First-principles data

CaPd2P2 (#139) (on the lattice of CaPd2As2) was studied in DFT (LDA), where its D(E) averaged from about 0.2 eV below to about 0.2 eV above EF equals 0.452 states/eV per atom.